{"compound": "Pd₂Si deposited on GaSb(001)", "method": "r2SCAN", "interfacial energy [J m⁻²]": 0.58}